Simulation summary

With r2SCAN on r2SCAN+rVV10 geometries, we obtain for a surface Ru atom (bonded to H and 9 Ru, and to Si of the adsorbate; 0.1 Å above the adsorbate-free surface's top heavy atom; one of 2 alike) beside reacted SiH3(NEt2) (split into C4H10NSi (on Ru) and 3 × H (on Ru)) on Ru(0001) (clean surface) (adsorbed at an areal density of 0.99/nm²) (remark: other products may be lower) a Bader charge of Ru (ground state) of -0.24 e and a Bader charge of Ru (with the core hole, counting its charge) of -0.52 e.
With LAK on r2SCAN geometries, we obtain for a Zn atom (bonded to 4 O at 1.89 to 2.02 Å) in low-density amorphous InGaZnO4 (5.53 g/cm³) (defect-free, melt-quenched sample 8) (remark: such values missed their lab check; a learned potential made the glass) a quadrupole coupling C_Q of ⁶⁷Zn of -21.0 MHz.